Formula  System  Functional  Remark  Result
α-AlF$_3$(01$\bar{1}$2) decorated with a single added AlF$_3$ unit  reaction Al(Me2amd)2* + F* + H(Me2amd)(g) → Al(Me2amd)3* + HF(g) (Me2amd = N,N'-dimethylacetamidinate) at the added Al atom (originally bonded to 5 F), 1.92 nm² cell  ωB97M-V//r²SCAN+rVV10  not checked against measurements; a state may be metastable  ΔE$_{uptake}$ of the ligand 0.96 eV
gas-phase dissociation Ge(SiMe3)Cl3 → Ge(SiMe3)Cl2 + Cl  -  ωB97M-V//ωB97X-D3(BJ)  not checked against measurements  bond dissociation energy D_0 3.91 eV
Cl/Si(001)-(2×1)  reaction SiH2(g) + Cl* → SiH2Cl* (insertion in a surface bond) at a surface Ge atom next to Ge, 2.36 nm² cell  ωB97M-V//r²SCAN+rVV10  not checked against measurements; a lower path may exist  activation barrier relative to the adsorbed state 0.03 eV; reverse activation energy 1.48 eV
an O vacancy holding one H in amorphous In2O3  -  r2SCAN  a learned potential made the glass; not checked against measurements  site-to-site variation (standard deviation) of the reaction energy per H, vacancy (q = 0) filled from H$_2$ gas to give the filled vacancy (q = +1), Fermi level at CBM 0.26 eV; site-to-site variation (standard deviation) of the reaction energy per H, vacancy (q = +2) filled from H$_2$ gas to give the filled vacancy (q = +1), Fermi level at CBM 0.36 eV